According to HSE06+D3(BJ), In2BiSbSe4Te2 (space group Cm) has a directional harmonic mean hole mass ⟨1/mh*⟩⁻¹ of 0.372 m₀ and an excess enthalpy over a mechanical mixture of P3m1 InSbSe2Te and P3m1 InBiSe2Te of -0.178 meV atom⁻¹. At the r2SCAN level, CaInOSr2 (space group P4/mmm) shows a volume of 26.5 Å^3/atom.